Calculated properties

With LDA, we obtain for KPS₂ (space group P3̄m1) a minimum optical phonon frequency ω_min at the Γ point (imaginary modes negative) of -84.49 cm-1.
Calculations on SrNiSnN (space group P4/nmm) with GGA-PBEsol yield a minimum optical phonon frequency ω_min at the Γ point (imaginary modes negative) of 64.09 cm-1, an ab-plane electron-phonon resistivity at 300 K of 30.96 micro-ohm cm, a c-axis ρ_e-ph at 300 K of 97.73 micro-ohm cm, a λ_e-ph of 0.347 and a 300 K electron mean free path of 7.806 nm.
With HSE06+D3, we obtain for CFC-13 (space group Cmc2₁) (4 GPa) a minimum optical phonon frequency ω_min at the Γ point (imaginary modes negative) of 51.61 cm-1.
With GGA-PBEsol, we obtain for CaAgGaTe₃ (space group Cm) a minimum optical phonon frequency ω_min at the Γ point (imaginary modes negative) of 17.88 cm-1.
Calculations on Pb4SnTe5 (space group R-3m) with MACE-MPA-0 (machine-learned potential) yield a minimum optical phonon frequency ω_min at the Γ point (imaginary modes negative) of 28.35 cm-1.
Calculations on In4TeSeS2 (space group R3m) with PET-MAD-S 1.6+D3(BJ) (machine-learned potential) yield a minimum optical phonon frequency ω_min at the Γ point (imaginary modes negative) of 19.29 cm-1.
Calculations on CrMn₂Ru (space group Fm3̄m) (same cell size and shape as CrMn₂Ni) with GGA-PBEsol (remark: doubtful) yield a minimum optical phonon frequency ω_min at the Γ point (imaginary modes negative) of 195.2 cm-1.
With r2SCAN+D3(BJ), we obtain for SiSSe (space group Ima2) (6 GPa) a minimum optical phonon frequency ω_min at the Γ point (imaginary modes negative) of 114.9 cm-1.
With HSE, we obtain for SbSO (space group I4/mmm) (+1% uniaxial strain along [110]) a minimum optical phonon frequency ω_min at the Γ point (imaginary modes negative) of -126.1 cm-1.
Calculations on BeZn3S3Se (space group R3m) with GGA-PBEsol yield a minimum optical phonon frequency ω_min at the Γ point (imaginary modes negative) of 85.08 cm-1, a mean electronic dielectric constant ε_∞ of 6.183, a lattice thermal conductivity parallel to c (300 K) of 17.50 W/m-K, a directionally averaged long-wavelength refractive index of 2.486 and a signed birefringence (n_ε − n_ω) of 0.005.
With GGA-PBEsol, we obtain for Zr₃FeZn₂ (space group P4/mmm) a minimum optical phonon frequency ω_min at the Γ point (imaginary modes negative) of 68.10 cm-1.
With r²SCAN, we obtain for LaZrCo₂Si₂ (space group P3̄m1) a minimum optical phonon frequency ω_min at the Γ point (imaginary modes negative) of 86.46 cm-1.
Calculations on MgPdAu₆ (space group I4/mmm) with PET-OMat-S (machine-learned potential) yield a minimum optical phonon frequency ω_min at the Γ point (imaginary modes negative) of 49.14 cm-1.
Calculations on TaAu3Zn2 (space group P4/mmm) with GGA-PBEsol yield a minimum optical phonon frequency ω_min at the Γ point (imaginary modes negative) of 46.71 cm-1, an ab-plane electron-phonon resistivity at 300 K of 9.181 micro-ohm cm, a c-axis ρ_e-ph at 300 K of 18.72 micro-ohm cm, a λ_e-ph of 0.398 and a 300 K electron mean free path of 9.594 nm.
Calculations on CoFI (space group P2₁/m) with r2SCAN+rVV10 yield a minimum optical phonon frequency ω_min at the Γ point (imaginary modes negative) of 50.74 cm-1.
With GGA-PBEsol, we obtain for Li3SbTe4 (space group I-42m) a minimum optical phonon frequency ω_min at the Γ point (imaginary modes negative) of 13.57 cm-1.
Calculations on TaVGa (space group Imma) with r²SCAN yield a minimum optical phonon frequency ω_min at the Γ point (imaginary modes negative) of 111.7 cm-1.
Calculations on lithium iodide (space group P3̄m1) (-0.5% uniaxial strain parallel to [11̄00]) with vdW-DF2 yield a minimum optical phonon frequency ω_min at the Γ point (imaginary modes negative) of 45.77 cm-1.
Calculations on hexagonal zirconium monoxide (+1.8% [0001]/[11̄00] shear strain) with HSE yield a minimum optical phonon frequency ω_min at the Γ point (imaginary modes negative) of 195.0 cm-1.
Calculations on CdZn4S3Te2 (space group Imm2) with Stillinger-Weber (force field) yield a minimum optical phonon frequency ω_min at the Γ point (imaginary modes negative) of 47.05 cm-1.
Calculations on ScV₅ (space group Cmmm) (same cell size and shape as ScMo₅) with r²SCAN yield a minimum optical phonon frequency ω_min at the Γ point (imaginary modes negative) of 47.00 cm-1.
Calculations on MnFe₃ (space group Pm3̄m) with GGA-PBEsol (remark: doubtful) yield a minimum optical phonon frequency ω_min at the Γ point (imaginary modes negative) of 155.8 cm-1.
Calculations on AuGaSe₂ (space group P4₂/m) (+2% (110) biaxial strain) with r²SCAN yield a minimum optical phonon frequency ω_min at the Γ point (imaginary modes negative) of 43.21 cm-1.
With HSE, we obtain for Ni₂AuSn₂ (space group P3m1) (12 GPa) a minimum optical phonon frequency ω_min at the Γ point (imaginary modes negative) of 89.67 cm-1.
Calculations on Ta₂Cu (space group Fmmm) with GGA-PBEsol yield a minimum optical phonon frequency ω_min at the Γ point (imaginary modes negative) of 87.81 cm-1.
With HSE06+D3(BJ), we obtain for As₂OSeS (space group P1) ((010)-plane biaxial strain: -2.4%, cell clamped out of plane) a minimum optical phonon frequency ω_min at the Γ point (imaginary modes negative) of 55.16 cm-1.
With HSE03, we obtain for MnFe2Pt3 (space group P4/mmm) (remark: not the ground state; doubtful: the result may have an error that comes from the set-up or the analysis) a minimum optical phonon frequency ω_min at the Γ point (imaginary modes negative) of -416.1 cm-1.
With SevenNet-0 (machine-learned potential), we obtain for MgHfIrZn (space group F4̄3m) (same cell size and shape as MgTiIrZn) a minimum optical phonon frequency ω_min at the Γ point (imaginary modes negative) of 67.68 cm-1.
Calculations on Li₂ZnSnSe₂Te₂ (space group C2) with PET-OMat-S (machine-learned potential) yield a minimum optical phonon frequency ω_min at the Γ point (imaginary modes negative) of 56.47 cm-1.
With GGA-PBEsol, we obtain for MgY₂ZrN₄ (space group I4̄2m) a minimum optical phonon frequency ω_min at the Γ point (imaginary modes negative) of 171.6 cm-1, a mean electronic dielectric constant ε_∞ of 6.550, a directionally averaged long-wavelength refractive index of 2.559 and a signed birefringence (n_ε − n_ω) of 0.053.
With HSE, we obtain for LaAuGa₂ (space group R3̄m) a minimum optical phonon frequency ω_min at the Γ point (imaginary modes negative) of 71.03 cm-1.
With MACE-MPA-0 (machine-learned potential), we obtain for ordered Zr₀.₅Hf₀.₅Zn₂ (space group F4̄3m) (same cell size and shape as ZrTiZn₄) a minimum optical phonon frequency ω_min at the Γ point (imaginary modes negative) of 104.0 cm-1.